Relaxed structures from a DFT study of In on Sn's site next to In on Sn's site in SnO2 (P42/mnm)

They can include metastable forms and reference structures, such as a clean host or a free molecule. Learned potentials proposed many of the starting structures, and made any amorphous part.

A periodic cell (In2O80Sn38, net moment 2 μB), relaxed in HSEsol:
120
Lattice="9.4363 -4.7181 -6.3447 -4.7181 -9.4363 6.3447 -9.4363 4.7181 -6.3447" pbc="T T T"
O 0.888 -0.9 -11.106
O 1.407 -3.252 -9.501
O -1.451 -1.439 -9.509
O -3.267 1.422 -9.504
O -5.686 0.968 -8.052
O -3.785 -0.931 -7.997
O -3.796 -5.653 -7.936
O -0.867 -3.879 -7.923
O 3.764 -3.767 -7.875
Sn -2.263 -2.457 -7.932
Sn 2.322 -2.327 -7.924
O 0.897 -0.89 -7.936
O -1.408 -6.202 -6.356
Sn -4.711 -4.715 -6.353
O -3.316 -3.261 -6.426
O 1.426 -3.268 -6.352
O -1.472 -1.392 -6.427
O -3.235 1.439 -6.353
O -3.275 -7.992 -6.338
O 3.295 -6.183 -6.345
Sn 0.071 -4.794 -6.337
Sn 4.723 -4.723 -6.343
O 6.159 -3.27 -6.342
O -6.135 -1.502 -6.348
In -4.888 0.169 -6.34
O -7.978 1.441 -6.345
O -5.646 -8.51 -4.756
O -0.914 -8.526 -4.761
O 3.831 -8.534 -4.755
Sn -7.078 -7.067 -4.758
Sn -2.347 -7.073 -4.761
Sn 2.395 -7.114 -4.754
Sn 7.076 -7.07 -4.758
O -3.782 -5.626 -4.769
O 5.623 -5.617 -4.751
O -0.838 -3.917 -4.778
O -5.624 -3.815 -4.758
O 3.765 -3.772 -4.813
Sn -7.072 -2.383 -4.77
In -2.268 -2.449 -4.766
Sn 2.313 -2.331 -4.769
O -8.5 -0.921 -4.773
O 0.871 -0.908 -4.77
O 0.989 -5.674 -4.737
O -3.823 -0.894 -4.698
Sn -7.115 2.394 -4.743
O -5.699 0.974 -4.632
O -1.479 -10.843 -3.155
Sn 4.729 -9.454 -3.169
Sn -4.728 -9.414 -3.172
Sn -0.007 -9.434 -3.171
O -3.27 -7.99 -3.181
O 1.458 -8.009 -3.169
O 6.17 -7.993 -3.167
O -6.166 -6.15 -3.179
O -1.424 -6.184 -3.166
Sn -9.443 -4.717 -3.176
Sn -4.696 -4.72 -3.173
Sn 0.024 -4.744 -3.167
Sn 4.648 -4.643 -3.245
O -7.983 -3.285 -3.178
O 1.42 -3.255 -3.183
O -10.864 -1.462 -3.174
O -6.126 -1.465 -3.188
Sn -9.41 -0.032 -3.185
Sn -0.023 0.009 -3.17
O -3.272 1.423 -3.182
O 3.33 -6.191 -3.149
O -3.296 -3.286 -3.119
O -1.44 -1.408 -3.122
Sn -4.792 0.072 -3.095
Sn 2.358 -11.788 -1.586
O 0.898 -10.371 -1.59
O 3.786 -8.555 -1.603
O -5.623 -8.477 -1.603
O -0.906 -8.516 -1.584
Sn -7.069 -7.05 -1.581
Sn -2.355 -7.086 -1.585
Sn 2.36 -7.101 -1.577
O -3.802 -5.658 -1.582
O -8.531 -5.638 -1.592
O 0.938 -5.64 -1.578
O -10.352 -3.814 -1.587
O -5.633 -3.832 -1.579
O -0.904 -3.807 -1.588
Sn -11.795 -2.375 -1.589
Sn -7.049 -2.394 -1.588
Sn -2.362 -2.351 -1.598
Sn 2.326 -2.324 -1.602
O -8.469 -0.944 -1.604
O -3.822 -0.893 -1.582
O 0.912 -0.884 -1.574
Sn 4.698 -14.133 -0.001
O 3.272 -10.872 0.002
O -1.48 -10.848 0.002
Sn -4.749 -9.416 -0.009
Sn -0.009 -9.447 0
O -3.274 -7.998 0.001
O 1.439 -8.022 0.001
O -10.874 -6.179 0.001
O -1.438 -6.164 0.001
O -6.155 -6.138 0.006
Sn -9.438 -4.722 0
Sn -4.691 -4.726 -0.001
Sn -0.001 -4.712 -0.004
O -7.979 -3.295 0.001
O -3.271 -3.264 0.006
O -1.457 -1.43 0.005
O 0.899 -10.369 1.59
O -5.643 -8.505 1.586
O -0.905 -8.514 1.583
Sn -7.079 -7.066 1.577
Sn -2.354 -7.086 1.584
O -8.533 -5.641 1.591
O -3.787 -5.639 1.591
O -0.91 -3.804 1.593
O -1.477 -10.846 3.15
O -3.274 -8.002 3.167
O -6.169 -6.163 3.168
O -5.629 -8.487 4.765

A periodic cell (In2O80Sn38, charge -1, net moment 1 μB), relaxed in HSEsol:
120
Lattice="9.4363 -4.7181 -6.3447 -4.7181 -9.4363 6.3447 -9.4363 4.7181 -6.3447" pbc="T T T"
O 0.914 -0.911 -11.01
O 1.416 -3.285 -9.46
O -1.421 -1.455 -9.528
O -3.297 1.46 -9.504
O -3.808 -5.634 -7.937
O -0.923 -3.816 -7.925
O 3.808 -3.815 -7.935
Sn -2.346 -2.373 -7.933
Sn 2.352 -2.349 -7.943
O -3.781 -0.924 -7.949
O 0.892 -0.885 -7.923
O -5.634 0.904 -7.924
O -6.145 -1.471 -6.358
Sn -4.69 -0.035 -6.354
O -8.027 1.441 -6.403
O -3.228 -7.969 -6.333
O 3.277 -6.168 -6.347
O -1.431 -6.137 -6.349
Sn -4.72 -4.724 -6.346
Sn 0.016 -4.718 -6.349
Sn 4.72 -4.718 -6.349
O -3.269 -3.289 -6.35
O 1.446 -3.268 -6.346
O 6.164 -3.274 -6.346
O -1.434 -1.456 -6.348
O -3.283 1.447 -6.348
O -0.911 -8.504 -4.751
O 3.812 -8.511 -4.761
Sn -7.088 -7.07 -4.753
Sn -2.35 -7.059 -4.767
Sn 2.361 -7.084 -4.761
Sn 7.06 -7.091 -4.767
O -3.805 -5.629 -4.753
O 0.922 -5.643 -4.762
O 5.626 -5.634 -4.752
O -5.634 -3.806 -4.762
O -0.903 -3.815 -4.759
O 3.803 -3.805 -4.768
Sn -7.069 -2.353 -4.761
Sn -2.344 -2.384 -4.756
Sn 2.364 -2.357 -4.762
O -3.763 -0.956 -4.763
O -8.508 -0.911 -4.762
O 0.921 -0.915 -4.763
O -5.563 0.803 -4.762
In -6.981 2.265 -4.763
O -5.667 -8.49 -4.683
Sn -0.007 -9.441 -3.171
Sn 4.712 -9.438 -3.175
O -3.268 -8.008 -3.18
O 1.448 -8.003 -3.178
O 6.162 -7.996 -3.172
O -1.447 -6.159 -3.175
O 3.274 -6.168 -3.173
O -6.176 -6.146 -3.161
Sn -9.444 -4.71 -3.178
Sn -4.723 -4.716 -3.171
Sn 0.015 -4.726 -3.174
Sn 4.704 -4.71 -3.17
O -7.991 -3.275 -3.183
O -3.274 -3.289 -3.165
O 1.463 -3.296 -3.19
O -6.145 -1.471 -3.164
O -1.439 -1.463 -3.177
O -10.876 -1.43 -3.173
Sn -9.425 0.005 -3.171
Sn -4.689 -0.034 -3.169
O -3.303 1.462 -3.181
O -1.432 -10.848 -3.116
Sn -4.798 -9.354 -3.104
O 0.92 -0.915 -1.655
Sn 2.346 -11.781 -1.599
O 0.929 -10.329 -1.575
O -0.899 -8.493 -1.579
O 3.802 -8.524 -1.587
Sn -2.352 -7.074 -1.585
Sn 2.354 -7.088 -1.589
Sn -7.11 -7.045 -1.578
O -3.816 -5.654 -1.59
O 0.905 -5.661 -1.592
O -8.518 -5.601 -1.592
O -10.331 -3.768 -1.604
O -5.641 -3.812 -1.585
O -0.931 -3.836 -1.604
Sn -11.793 -2.355 -1.584
Sn -7.083 -2.37 -1.586
Sn -2.342 -2.372 -1.581
Sn 2.342 -2.341 -1.588
O -8.522 -0.934 -1.583
O -3.787 -0.928 -1.578
O -5.67 -8.484 -1.527
In 4.648 -14.082 -0.054
O -10.88 -6.124 -0.057
O -1.447 -10.873 -0.002
O 3.277 -10.885 0.001
Sn -4.716 -9.436 0.02
Sn -0.005 -9.43 -0.001
O -3.273 -7.985 0.001
O 1.446 -7.995 0.006
O -1.444 -6.15 0.001
O -6.18 -6.147 0.008
Sn -9.462 -4.711 -0.003
Sn -4.725 -4.727 -0.002
Sn 0.008 -4.706 -0.005
O -7.993 -3.283 0.003
O -3.291 -3.298 -0.007
O -1.457 -1.497 0.017
O 0.914 -10.344 1.582
O -5.641 -8.516 1.581
O -0.915 -8.511 1.581
Sn -7.095 -7.077 1.586
Sn -2.354 -7.064 1.588
O -8.538 -5.634 1.578
O -3.809 -5.634 1.586
O -0.923 -3.813 1.59
O -1.422 -10.891 3.156
Sn -4.716 -9.435 3.167
O -3.267 -7.978 3.161
O -6.194 -6.123 3.153
O -5.681 -8.469 4.646

A periodic cell (In2O80Sn38, charge -2), relaxed in HSEsol:
120
Lattice="9.4363 -4.7181 -6.3447 -4.7181 -9.4363 6.3447 -9.4363 4.7181 -6.3447" pbc="T T T"
In 0.004 -0.004 -12.682
O 0.894 -0.891 -11.025
O -1.471 -1.446 -9.501
O -3.31 1.466 -9.503
O 1.438 -3.32 -9.433
O -3.8 -5.62 -7.937
O -0.937 -3.815 -7.92
O 3.804 -3.817 -7.916
Sn -2.366 -2.363 -7.93
Sn 2.358 -2.356 -7.935
O -3.813 -0.922 -7.925
O 0.909 -0.905 -7.912
O -5.641 0.902 -7.937
O -3.231 -7.938 -6.353
O -6.162 -1.457 -6.353
O -8.014 1.417 -6.421
O -3.272 1.442 -6.35
O 3.274 -6.172 -6.343
O -1.427 -6.137 -6.336
Sn -4.719 -4.726 -6.343
Sn 0.005 -4.712 -6.344
Sn 4.725 -4.725 -6.347
O -3.278 -3.281 -6.343
O 1.444 -3.274 -6.337
O 6.152 -3.268 -6.346
O -1.446 -1.447 -6.345
Sn -4.727 0.003 -6.339
O 3.795 -8.524 -4.759
Sn -7.076 -7.082 -4.752
Sn -2.36 -7.085 -4.762
Sn 2.353 -7.085 -4.759
Sn 7.081 -7.078 -4.762
O -3.801 -5.624 -4.752
O 0.919 -5.639 -4.759
O -5.634 -3.798 -4.76
O -0.911 -3.798 -4.757
O 3.798 -3.812 -4.766
Sn -7.076 -2.35 -4.759
Sn -2.358 -2.362 -4.756
Sn 2.359 -2.357 -4.76
O -8.525 -0.922 -4.761
O -3.793 -0.935 -4.76
O 0.916 -0.91 -4.766
O -5.608 0.868 -4.761
In -7.09 2.372 -4.755
O -5.677 -8.479 -4.682
O -0.899 -8.514 -4.75
O 5.619 -5.64 -4.75
Sn -0.002 -9.453 -3.164
Sn -4.723 -9.43 -3.178
Sn 4.713 -9.436 -3.174
O -3.269 -7.969 -3.153
O 1.446 -8.006 -3.174
O 6.149 -7.995 -3.177
O -1.44 -6.156 -3.182
O 3.27 -6.171 -3.173
O -6.182 -6.132 -3.16
Sn -9.431 -4.723 -3.174
Sn -4.723 -4.718 -3.171
Sn 0.005 -4.72 -3.175
Sn 4.708 -4.716 -3.169
O -7.988 -3.278 -3.181
O -3.283 -3.282 -3.171
O 1.461 -3.301 -3.193
O -6.162 -1.457 -3.164
O -1.451 -1.453 -3.178
O -10.875 -1.428 -3.172
Sn -9.424 0.011 -3.164
Sn -4.728 0.005 -3.179
O -3.293 1.458 -3.177
O -1.393 -10.874 -3.088
O 0.934 -0.93 -1.671
Sn 2.37 -11.803 -1.59
O 0.953 -10.332 -1.571
O -5.639 -8.512 -1.578
O -0.889 -8.494 -1.572
O 3.801 -8.52 -1.585
Sn -7.081 -7.075 -1.587
Sn -2.348 -7.068 -1.586
Sn 2.351 -7.086 -1.587
O 0.896 -5.666 -1.596
O -8.493 -5.61 -1.591
O -3.807 -5.635 -1.585
O -10.321 -3.771 -1.607
O -5.641 -3.805 -1.584
O -0.945 -3.832 -1.604
Sn -7.086 -2.367 -1.584
Sn -2.365 -2.365 -1.583
Sn -11.785 -2.349 -1.582
Sn 2.348 -2.349 -1.59
O -8.535 -0.943 -1.573
O -3.816 -0.925 -1.597
O -10.851 -6.144 -0.077
O -1.438 -10.879 0.008
O 3.273 -10.873 0.002
Sn -4.719 -9.432 0
Sn 0.006 -9.441 0
O -3.269 -7.983 0.003
O 1.448 -7.996 0.007
O -6.162 -6.163 0.003
O -1.443 -6.148 0.003
Sn -9.456 -4.725 -0.006
Sn -4.724 -4.725 0.001
Sn 0.008 -4.701 -0.006
O -7.994 -3.286 0.003
O -3.301 -3.294 0.004
O -1.501 -1.484 -0.006
O 0.926 -10.347 1.583
O -5.637 -8.517 1.579
O -0.906 -8.515 1.584
Sn -7.088 -7.079 1.586
Sn -2.35 -7.069 1.589
O -8.516 -5.629 1.58
O -3.807 -5.637 1.588
O -0.923 -3.815 1.592
O -1.415 -10.896 3.151
Sn -4.72 -9.431 3.179
O -3.263 -7.976 3.163
O -6.177 -6.139 3.159
O -5.656 -8.492 4.69
